| formula | space group | theory | result |
|---|---|---|---|
| Ba10YBi9O30 | P-1 | DFT-r2SCAN | mean Bader charge (Ba) 1.60 e; mean Bader charge (Y) 2.22 e; mean Bader charge (Bi) 2.29 e; mean Bader charge (O) -1.29 e |
| Y6IrIn2 | Amm2 | DFT-r2SCAN | mean Bader charge (Y) 1.31 e; mean Bader charge (Ir) -3.36 e; mean Bader charge (In) -2.26 e |
| PbCo(SeO3)2 | Pna2_1 | r2SCAN+U | mean Bader charge (Pb) 1.49 e; mean Bader charge (Co) 1.47 e; mean Bader charge (Se) 2.03 e; mean Bader charge (O) -1.17 e |
| Mn2CrO4 | C2/c | r2SCAN+U | mean Bader charge (Mn) 1.66 e; mean Bader charge (Cr) 1.86 e; mean Bader charge (O) -1.29 e |
| CsCdTiCl6 | C2 | r2SCAN+U+rVV10 | mean Bader charge (Cs) 0.90 e; mean Bader charge (Cd) 1.23 e; mean Bader charge (Ti) 1.94 e; mean Bader charge (Cl) -0.68 e |
| Ba2GaSbAs | P2_1/m | r2SCAN+rVV10 | mean Bader charge (Ba) 1.28 e; mean Bader charge (Ga) -0.07 e; mean Bader charge (Sb) -1.07 e; mean Bader charge (As) -1.42 e |
| MgPo(BO3)2 | R-3 | DFT-r2SCAN | mean Bader charge (Mg) 1.78 e; mean Bader charge (B) 2.41 e; mean Bader charge (Po) 2.53 e; mean Bader charge (O) -1.52 e |
| La4RuAg | F-43m | DFT-r2SCAN | mean Bader charge (La) 0.78 e; mean Bader charge (Ru) -1.91 e; mean Bader charge (Ag) -1.17 e |
| AcNiSbH | P3m1 | DFT-r2SCAN | mean Bader charge (Ac) 1.79 e; mean Bader charge (Ni) -0.31 e; mean Bader charge (Sb) -0.98 e; mean Bader charge (H) -0.50 e |
| RbMo3Te3 | P6_3/m | r2SCAN+rVV10 | mean Bader charge (Rb) 0.79 e; mean Bader charge (Mo) 0.48 e; mean Bader charge (Te) -0.74 e |
| Hf5TiIn2 | I4/mmm | DFT-r2SCAN | mean Bader charge (Hf) 0.18 e; mean Bader charge (Ti) 0.75 e; mean Bader charge (In) -0.83 e |
| C10H18O6 | P2_1/c | r2SCAN+rVV10 | mean Bader charge (C) 0.31 e; mean Bader charge (H) 0.23 e; mean Bader charge (O) -1.20 e |
| CuBe | Pm-3m | DFT-r2SCAN | mean Bader charge (Cu) -1.43 e; mean Bader charge (Be) 1.43 e |
| Hf3Co6Ga2 | Im-3m | DFT-r2SCAN | mean Bader charge (Hf) 1.31 e; mean Bader charge (Co) -0.54 e; mean Bader charge (Ga) -0.34 e |
| V2O3 | Pbca | r2SCAN+U | mean Bader charge (V) 1.94 e; mean Bader charge (O) -1.29 e |
| KC6O3NH2Cl2 | P-1 | r2SCAN+rVV10 | mean Bader charge (K) 0.89 e; mean Bader charge (C) 0.25 e; mean Bader charge (O) -0.79 e; mean Bader charge (N) 0.24 e; mean Bader charge (H) 0.12 e; mean Bader charge (Cl) -0.24 e |
| Mn2AuGa | P4/mmm | DFT-r2SCAN | mean Bader charge (Mn) 0.68 e; mean Bader charge (Au) -1.22 e; mean Bader charge (Ga) -0.14 e |
| TiCo6P4 | P-6m2 | DFT-r2SCAN | mean Bader charge (Ti) 1.53 e; mean Bader charge (Co) 0.14 e; mean Bader charge (P) -0.59 e |
| Y2AgGa8 | P4/mmm | DFT-r2SCAN | mean Bader charge (Y) 1.50 e; mean Bader charge (Ag) -0.59 e; mean Bader charge (Ga) -0.30 e |
| Zr2Co2Sn | Cmmm | DFT-r2SCAN | mean Bader charge (Zr) 1.43 e; mean Bader charge (Co) -1.00 e; mean Bader charge (Sn) -0.86 e |
| NaCl-type TmP | - | DFT-r2SCAN | mean Bader charge (Tm) 1.80 e; mean Bader charge (P) -1.80 e |
| HfTaMo | Imma | DFT-r2SCAN | mean Bader charge (Hf) 1.29 e; mean Bader charge (Ta) -0.27 e; mean Bader charge (Mo) -1.02 e |
| CsPdTc2O8 | C2/m | DFT-r2SCAN | mean Bader charge (Cs) 0.93 e; mean Bader charge (Pd) 1.02 e; mean Bader charge (Tc) 2.52 e; mean Bader charge (O) -0.87 e |
| Ni3Ge | I4/mmm | DFT-r2SCAN | mean Bader charge (Ni) -0.05 e; mean Bader charge (Ge) 0.16 e |
| CuNiMnO4 | Imma | r2SCAN+U | mean Bader charge (Cu) 1.19 e; mean Bader charge (Ni) 1.34 e; mean Bader charge (Mn) 2.00 e; mean Bader charge (O) -1.13 e |
| LaFe6Al6 | Immm | DFT-r2SCAN | mean Bader charge (La) 1.23 e; mean Bader charge (Fe) -0.89 e; mean Bader charge (Al) 0.69 e |
| La4Y3Mg | P4/mmm | DFT-r2SCAN | mean Bader charge (La) 0.18 e; mean Bader charge (Y) -0.03 e; mean Bader charge (Mg) -0.59 e |
| Ca6MgAl | I4/mmm | DFT-r2SCAN | mean Bader charge (Ca) 0.70 e; mean Bader charge (Mg) -1.64 e; mean Bader charge (Al) -2.59 e |
| Sr2MgZrS5 | Cmc2_1 | DFT-r2SCAN | mean Bader charge (Sr) 1.55 e; mean Bader charge (Mg) 1.68 e; mean Bader charge (Zr) 2.22 e; mean Bader charge (S) -1.40 e |
| KNaZrS3 | C2/c | r2SCAN+rVV10 | mean Bader charge (K) 0.85 e; mean Bader charge (Na) 0.86 e; mean Bader charge (Zr) 2.14 e; mean Bader charge (S) -1.28 e |
| HfPd4Zn2Sn | P4/mmm | DFT-r2SCAN | mean Bader charge (Hf) 1.81 e; mean Bader charge (Pd) -0.78 e; mean Bader charge (Zn) 0.32 e; mean Bader charge (Sn) 0.65 e |
| La5Ru2 | C2/c | DFT-r2SCAN | mean Bader charge (La) 0.81 e; mean Bader charge (Ru) -2.01 e |